Calculated properties

Within r²SCAN+rVV10, CH2 adsorbed on bare monoclinic ZrO2(-111) (coverage 0.75 per nm², intact) is found to have a shortest bond length between an C atom of the adsorbate and an Zr atom of the surface of 2.23 angstrom, a shortest bond length between an C atom of the adsorbate and an O atom of the surface of 1.43 angstrom and a largest change in C-H bond length on adsorption of 0.014 angstrom.